Computed values

formula  space group  system  theory  defect formation enthalpy ΔHf [eV]
MnTi2O4  I41/amd, No. 141  neutral vacancy on the titanium sublattice, relative to the pure elements, supercell of 28 atoms  PBEsol  1.85